First-principles data

Formula, Space group, Case, Theory, Remark, Result, experimental value
Hf2PS2Cl, Pm, -, SevenNet-l3i5+D3(BJ) (machine-learned potential), -, lowest optical phonon at the zone centre (negative if imaginary) 68.89 cm⁻¹, -
Ga2AsN, P-4m2, -, RPBE, -, energy of mixing from GaN and GaAs in the F-43m structure 315.5 meV/atom, -
L12 Pt3Ni, -, "(111) face, 9.0 Å film", PBE, not the ground state, work function 5.49 eV, -
scandium indium nitride (ScInN2), P3m1, "Pb at the In position (Pb_In) (site 1 of 3), 1 in 9", PBE0, doubtful, net spin moment of the cell 0.500 μB; largest spin moment on one atom 0.124 μB, -
cuprite Cu2O, -, "(111) face, 7.4 Å film", HSE06, -, electron affinity 3.91 eV, "Cu2O (cuprite, Pn-3m): electron affinity 3.3 eV (approximate)"
Mn2Fe3 intermetallic, Fmmm, "(010) face, 7.8 Å film", optB88-vdW, -, work function 4.73 eV, -
L21 NbRu2Al, -, -, SCAN, -, density of states within about 0.4 eV of the Fermi level 0.059 states/eV per atom, -
2H-SnS2, P-3m1, "sheet, 3 layers", r²SCAN+D3(BJ), -, electron affinity 5.19 eV, "SnS2 (P-3m1): electron affinity 4.16 eV (single crystal, 300 K, slight surface contamination, possible band bending, XPS and IPES)"
niobium oxide (NbO), Pm-3m, "(110) face, 13.8 Å film", PBE, -, density of states within about 0.2 eV of the Fermi level 0.557 states/eV per atom, -
In8AlGaAs10, Pm, -, PBEsol, -, density 5.389 g/cm³; mean distance to the nearest neighbour 2.581 Å; lattice constant a 7.340 Å; lattice constant b 4.267 Å; lattice constant c 17.53 Å; β of the conventional cell 97.86 °, -
wurtzite ZnS, P6_3mc, "(11-20) face, 3.8 Å film", HSE06@PBE, -, calculated band gap 4.31 eV, "bulk ZnS (2H, P63mc): band gap 3.91 eV (2 K, gap at Gamma)"
tantalum molybdenum sulfide (TaMo3S8), P-6m2, -, revTPSS, -, density of states within about 0.4 eV of the Fermi level 0.170 states/eV per atom, -
calcium boride (CaB6), Pm-3m, "(110) face, 14.6 Å film", LDA, -, work function 5.27 eV, CaB6 (Pm-3m): work function 2.86 eV (Richardson constant 2.6 A/cm2K2)
fluorite-type Al2Cu, Fm-3m, "(110) face, 6.1 Å film", PBE+D3, -, work function 4.36 eV, -
In6Al, C2/m, "neutral H interstitial, 35-atom cell", r2SCAN, -, density of states within about 0.4 eV of the Fermi level 0.411 states/eV per atom, -
Li3AlGa2O6, C2/m, "(100) surface, 4.2 Å film", PBEsol, -, work function 5.02 eV, -
willemite-II Si3N4, -, "Al at the Si position (Al_Si), 1 in 12", PBE, -, lattice constant a 6.521 Å; mean distance from the doped site to its 4 nearest neighbours 1.869 Å; change in volume per atom 1.542 %, -
YPtBi intermetallic, R3m, "Zn at the Pt position (Zn_Pt), under -1.5% of biaxial strain in the (111) plane, 12.5% Zn", PBE, -, calculated gap between filled and empty levels 0.000 eV, -
magnesium zinc sulfide (MgZn3S4), P3m1, -, PBEsol, -, lattice constant a 3.832 Å; lattice constant c 12.60 Å; density 3.614 g/cm³; mean distance to the nearest neighbour 2.334 Å; shortest distance between two atoms 2.318 Å, -
Al3PAs2, I-4m2, "(100) surface, 7.9 Å film", RPBE, doubtful: it includes the strain energy of another functional's geometry, surface energy 0.70 J/m², -
AuInTe2, P3m1, "(11-20) surface, 4.6 Å film", PBE, -, electron affinity 3.77 eV, -
Ge3Si3N8, Imm2, "neutral native N interstitial (N_i), 28-atom cell, from the pure elements", PBE, -, defect formation energy 4.59 eV, -
C40 TaSi2, P6422, "(0001) surface, 13.1 Å film", PBEsol, -, mean distance to the nearest neighbour 2.574 Å; distance between the film's outermost nuclei 11.12 Å; shortest distance between two atoms 2.521 Å, -
In4Br3Cl, -, 2D sheet, HSE06@PBE, -, calculated band gap 2.78 eV, -
CoPt intermetallic, -, "(001)-oriented slab, about 9 Å thick ({311} on the underlying cubic axes), with Pd for the outermost Pt", LDA, -, work function 5.00 eV, -
CoRu intermetallic, P4/mmm, "(110) face, 10.8 Å film", LDA, doubtful, net moment 0.00 μB per atom, -
In2NAs, R3m, "(11-20) face, 5.8 Å film", PBEsol, -, ionization potential 4.84 eV, -
RbPb2AsBr2, P-6m2, -, PBEsol, -, energy of formation -0.85 eV per atom, -
Al3NO3, R-3m, "C at the N position (C_N), 1 in 4", PBEsol, -, largest spin moment on one atom 0.360 μB, -
FeB-type TiB, -, "(001) face, 6.9 Å film", PBE, -, work function 3.63 eV, -
Ba2GaVO6, Fm-3m, -, PBEsol, -, lattice constant a 7.883 Å; density 6.661 g/cm³; mean distance to the nearest neighbour 2.095 Å; mean distance from Ba to its 12 nearest neighbours 2.788 Å, -
calcium molybdenum oxide (CaMoO4), I4_1/a, "(001) face, 5.5 Å film", HSE06, -, ionization potential 8.41 eV, -